rubidium hexafluorophosphate (R$\bar{3}$, rhombohedral) by DFT (r2SCAN) => centre of gravity of the occupied Rb p-orbital PDOS -6.15 eV
cubic perovskite rubidium calcium fluoride by DFT (r2SCAN) => centre of gravity of the occupied Rb p-orbital PDOS -7.09 eV, energy gap from the top of the Rb p band up to the bottom of the F p band 5.73 eV